First-principles data

[r²SCAN+rVV10] F-terminated Si(100)-(2×1) (one F per dimer atom), etch step F2(g) → F (on a further Si) + F (on the site's neighbour Si and the site's own Sn), with the surface's Si-Sn (the named bond) parted (the first reaction of F2 near the Sn-Si back bond of (*Si)2SnF2; once the site has reacted with 1 F2; Sn in place of the reacting Si atom), A_cell = 1.18 nm²: ZPE correction to the reactant adsorption energy = 0.02 eV, change in zero-point energy from the separated reactants to the product = 0.05 eV
[r²SCAN+rVV10] β-Si3N4(0001) terminated with 6.0 NH2 and 6.0 NH groups per nm², reaction N-H* + B2H6 → N-B2H5* + H2 (first ligand exchange), in-plane supercell area 1.50 nm²: zero-point energy correction to the adsorption energy before reaction = 0.05 eV
[r²SCAN+rVV10] Ge(111), with one Cl on each top Ge atom, etch step (*Ge)2GeCl2 + HCl(g) → (*Ge)GeCl3 + *GeH (HCl breaking the Ge-Ge back bond; once the site has reacted with 1 HCl), 1.25 nm² cell (remark: includes the strain of a crowded layer): zero-point correction to the adsorption energy before reaction = 0.03 eV
[r²SCAN+rVV10] α-cristobalite SiO2(101) with single silanols (one OH per surface Si) at 4.9 per nm², reaction O-Zr(C5H5)(NMe2)2* + NH3 → O-Zr(C5H5)(NH2)(NMe2)* + HNMe2 (co-reactant's ligand exchange; following O-H* + ZrCp(NMe2)3 → O-Zr(C5H5)(NMe2)2* + HNMe2; the grafted Zr is bonded to one O of the surface), in-plane supercell area 1.63 nm²: zero-point energy correction to the adsorption energy before reaction = 0.09 eV